DFT results

Calculations on PdAu6 (space group #123) with DFT-r2SCAN yield a cell volume per atom of 18.5 Å³ per atom.
Calculations on Ga-site Ge (GeGa) in chalcopyrite CuGaS2 (1 in every 8 substituted) with DD-RSH-CAM (remark: doubtful) yield a calculated widest band gap in the vicinity of the Fermi level of 0.924 eV, a net μ_spin per cell of 0.500 Bohr magnetons and a largest on-site spin moment of 0.097 Bohr magnetons. As measured, undoped CuGaS2 (chalcopyrite, I-42d) has a band gap of 2.38 eV (298 K).
Calculations on a (110)-oriented Mo5Pt4 surface (space group #139) (11.8-Å-thick slab) with MEAM (force field) yield an E_surf of 2.36 J/m^2.
With DFT-r2SCAN, we obtain for a neutral Li monovacancy (VLi) (site 2 of 2) in Li2TlAlSe4 (space group #82) (relative to the pure elements, supercell of 32 atoms) an energy of formation of 3.59 eV.
Calculations on Sn-site Rh (RhSn) in 1T-SnSe2 (1 in every 9 substituted) with HSE06+D3(BJ) (remark: doubtful: it includes the strain energy of another functional's geometry) yield a ΔE_sub of -0.05 eV.
Calculations on a neutral Co monovacancy (VCo) in ScHfCo4 (space group #216) (relative to the pure elements, supercell of 24 atoms) with MACE-MPA-0 (machine-learned potential) yield an energy of formation of 2.15 eV.
With DFT-r2SCAN, we obtain for a (100)-oriented Ba2HfS2Se2 surface (space group #139) (9.8-Å-thick slab) an E_surf of 0.54 J/m^2.
Calculations on MgZn2HgSe2Te2 (space group #6) with DFT-HSE06 yield a calculated band gap E_g of 1.43 eV.